r2SCAN run on non-crystalline In–Ga–Zn oxide with [In]:[Ga]:[Zn] = 1:2:1, In atom (bonded to 5 O; 3.32 Å from the defect) at an O vacancy (charge +2; the missing O was bonded to 2 In, 1 Ga and 1 Zn; nearest metals In at 2.3 Å, In at 2.5 Å, Ga at 2.5 Å, Zn at 2.5 Å and In at 3.3 Å) (remark: such values missed their lab check, which had only other elements; a learned potential made the glass) finished: quadrupole coupling C_Q of ¹¹⁵In = -118 MHz, field-gradient asymmetry η = 0.36
transition-state theory with Eckart tunneling on ωB97M-V//ωB97X-D3(BJ) run on the gas-phase protolysis GeCl2(OCH3)2 + CH3OH → GeCl(OCH3)3 + HCl (remark: this method missed its lab check on rates) finished: log10 of the reaction probability per collision (100 °C, high-pressure limit) = -13.2, log10 of the reaction probability per collision (200 °C, high-pressure limit) = -11.6, log10 of the reaction probability per collision (300 °C, high-pressure limit) = -10.5, log10 of the reaction probability per collision (400 °C, high-pressure limit) = -9.7
B3LYP-D4/C-PCM run on Si(GeH3)3-OH cluster (model of SiGe) at the intermediate of its aqueous Si-O bond cleavage by water with help from H3PO4, 3 further explicit waters, etchant at 1 mol/L, associative path; at this point: adduct finished: Si-O distance (bond to the leaving group) = 1.902 Å
RPBE on rescaled rev-vdW-DF2 geometries run on subsurface interstitial H under the Si-terminated TaSi2(10-12) surface, the most weakly bound atom of an adsorbed layer of 9.8 H atoms/nm² (10 per cell), with the others left on the surface, most stable site up to 2.15 Å deep (remark: the same calculation in rev-vdW-DF2 missed its lab check on pure metals; metastable, as a structure with another adatom moved lies lower; reference state: metastable, as a structure with another adatom moved lies lower) finished: energy relative to H on the surface = 0.95 eV
r2SCAN+rVV10 run on fluorinated rutile-phase GeO2(110) carrying 5.6 on-top F and 5.6 bridging F per nm², etch step *GeF + HF(g) → *GeF-F + H (on 1 O) (HF splitting its H-F bond), supercell cross-section 1.07 nm² (remark: sensitive to the slab's thickness) finished: calculated gap of the thin slab with its surface states (before the step) = 2.75 eV
RPBE on rescaled rev-vdW-DF2 geometries run on interstitial nitrogen just below the copper (110) surface, N coverage of 1.8 atoms/nm², most favorable site 2.15 to 4.3 Å beneath the surface (remark: the same calculation in rev-vdW-DF2 missed its lab check on pure metals) finished: absorption energy (N taken from gaseous NH3 minus 3/2 H2, negative if exothermic) = 3.19 eV, energy relative to N on the surface = 0.95 eV
rev-vdW-DF2 run on CH2OH adsorbed on CO-precovered Ir(111) with 3.9 CO per nm², cell cross-section 1.03 nm^2 (remark: this method missed its lab check on clean surfaces) finished: formation energy (against CH4(g), H2O(g) and H2(g)) = 0.92 eV, change in adsorption energy from the clean surface (positive if weaker) = 0.17 eV
PBEsol run on Pt (Fm-3m), step along [010] on the (100) surface, unreconstructed, one layer high, from the vicinal (401) surface with terraces 7.8 Å wide, mean over the Pt atoms with 8 neighbours within 3.32 Å finished: outward displacement from the bulk site (normal to the vicinal surface) = -0.10 Å, mean change in its bond lengths from the bulk = -1.4 %, centre of its occupied d states (relative to the Fermi level) = -2.70 eV
r2SCAN molecular dynamics run on a-SiO2 with 1.4 free OH/nm², one impact of a neutral 5 eV F atom, incident at 90° to the surface plane, undeflected path 0.34 Å from O and 1.46 Å from Si, respectively 0.6 and 1.2 Å beneath the highest host atom, depth positive below that atom, target temperature 0 K (remark: one trajectory, not a mean; a learned potential made the glass) finished: distance from the projectile to its nearest atom (at 87.7 fs) = 1.94 Å, distance from the projectile to its nearest atom (at 120.3 fs) = 1.83 Å, distance from the projectile to its nearest atom (at 160.6 fs) = 1.69 Å, distance from the projectile to its nearest atom (at 199.6 fs) = 1.69 Å
optB88-vdW on rev-vdW-DF2 geometries run on bare rutile TiO2(110), ordered monolayer of the carboxylic acid C13H10O2 (R-COOH → RCOO* + H*, R = biphenyl-4-yl, H* on a surface anion), 5.23 molecules per nm², 2 per cell (remark: not checked against measurements; sensitive to the slab's thickness; not every molecule is bonded to the surface; protons moved, so the layer isn't quite the equation's product) finished: reaction energy per molecule (from the uncoated surface and the gas, negative if favourable) = -2.40 eV
optB88-vdW//rev-vdW-DF2 run on reaction Al(CH3)* + H* → Al* + CH4* on Al/Ru-terminated RuAl(110) (remark: this method puts whole depositions too far uphill) finished: reaction energy (each species adsorbed separately) = 0.47 eV
LC-ωPBE-D3(BJ)/SMD//B3LYP-D4 run on the aqueous cleavage of the Ge-Ge bond of Ge(OH)-Ge at a corner of a ten-atom cage cut from germanium and capped with H, as on a (111) face (a cluster model of germanium) by OH⁻, 3 further explicit waters, etchant at 1 mol/L, direct path with no adduct (remark: this method missed its lab check; the change with temperature is unreliable; ωB97M-V's barriers for Ge and SiGe are far above those from measured etch rates) finished: log10 of the Eyring rate per bond in s⁻¹ (80 °C, 1 mol/L of etchant) = -4.4
harmonic transition-state theory on optB88-vdW//rev-vdW-DF2 run on NbF5(a) → NbF4(a) + F(a) on Si-terminated NbSi2(10-12) predosed to a coverage of 9.8 H atoms/nm², cell cross-section 1.53 nm^2 (remark: the same calculation in rev-vdW-DF2 missed its lab check on clean surfaces' barriers; the layer rearranges into a higher form than its reference, and a lower one may exist; may be too fast, as any rise to the separated fragments isn't counted) finished: log10 of the reaction probability per collision from the gas (300 °C, if the layer doesn't block it) = -3.4
transition-state theory with Eckart tunneling on r2SCAN-D4//ωB97X-D3(BJ) run on the gas-phase reaction Ru(C2H5)Cp(CO)2 + Si(CH3)(OSiH3)3 → Ru(CH3)Cp(CO)2 + Si(OSiH3)3(CH2CH3), second reactant: a molecular model of a methyl; surface modeled: a low-k organosilicate (remark: not checked against measurements; part of the path wasn't followed, so the barrier may be higher; another path may be far faster) finished: log10 of the rate constant in cm³ molecule⁻¹ s⁻¹ (100 °C, high-pressure limit) = -56.0, log10 of the rate constant in cm³ molecule⁻¹ s⁻¹ (200 °C, high-pressure limit) = -47.9, log10 of the rate constant in cm³ molecule⁻¹ s⁻¹ (300 °C, high-pressure limit) = -42.5, log10 of the rate constant in cm³ molecule⁻¹ s⁻¹ (400 °C, high-pressure limit) = -38.7
r2SCAN+rVV10 run on clean MgO(100) slab, ligand transfer O* + CH3COCl → O-CO(CH3)* + Cl*, which hands Cl to a top Mg atom (originally bonded to 5 O), 1.41 nm^2 surface supercell finished: Cl-Mg distance at the transition state (a bond that the reaction forms) = 2.69 Å, C-O distance at the transition state (a bond that the reaction forms) = 2.14 Å, C-Cl distance at the transition state (a bond that the reaction breaks) = 1.90 Å, lower bound on the transition state's imaginary frequency = 191 cm-1
rev-vdW-DF2 run on pristine (111) facet of Ag, ordered monolayer of the thiol C12H23F3S (R-SH → RS* + ½ H2, R = 12,12,12-trifluorododecyl) (remark: this kind of calculation missed its lab check; without the metal adatoms that real thiolates bind) finished: packing density with the lowest energy per molecule (out of 3.47, 3.97 and 4.63) = 3.47 molecules/nm²